DFT results

According to GGA-PBEsol, a free-standing 2D crystal of Bi2AsSbSe3Te3 has a mixing energy relative to isostructural Bi3SbSe3Te3 and As3SbSe3Te3 sheets of 10.24 meV/atom.